Computed values

When a neutral Mn monovacancy (VMn) in orthorhombic RbCuMnTe2 (Imm2, no. 44) (30-atom cell, from the pure elements) is calculated with MACE-MPA-0 (machine-learned potential), the defect formation energy is -0.13 eV.
When a neutral Mg monovacancy (VMg) (11-fold site) in tetragonal Mg4In2N (I41/amd, no. 141) (28-atom cell, from the pure elements) is calculated with optB88-vdW (remark: doubtful: it includes the strain energy of another functional's geometry), the defect formation energy is 1.08 eV.
When a neutral Ti antisite on the Sn site (TiSn) in tetragonal Ti2NbSn (P4/mmm, no. 123) (32-atom cell, from the pure elements) is calculated with r2SCAN+SOC, the defect formation energy is 1.82 eV.
When a neutral Zn monovacancy (VZn) in tetragonal TiNbZn2 (P4/mmm, no. 123) (32-atom cell, from the pure elements) is calculated with MACE-MPA-0 (machine-learned potential), the defect formation energy is 2.20 eV.